At the one-shot HSE06 on r2SCAN+rVV10 orbitals and geometries level, an unsupported (101) nanosheet comprising 6 cationic layers of t-Hf$_{0.5}$Zr$_{0.5}$O$_2$ (P42/nmc) (indexed on a 3.6 × 3.6 × 5.2 Å cell, Hf and Zr in alternate planes, bare, doped with 1 Si for Hf per 45 Å² cell, dopants in the outermost cation layer) (remark: the same calculation in r2SCAN+rVV10 missed its lab check; the doped film is only metastable) shows a segregation energy, E(Si at this site) − E(Si at slab center) of -0.142 eV per Si.
At the PBEsol on r2SCAN+rVV10 geometries level, an unsupported (101) nanosheet comprising 6 cationic layers of t-HfO$_2$ (P42/nmc) (indexed on a 3.6 × 3.6 × 5.2 Å cell, bare, doped with 1 Si for Hf per 45 Å² cell, dopants in the outermost cation layer) (remark: the same calculation in r2SCAN+rVV10 missed its lab check; the doped film is only metastable) shows a segregation energy, E(Si at this site) − E(Si at slab center) of -0.132 eV per Si.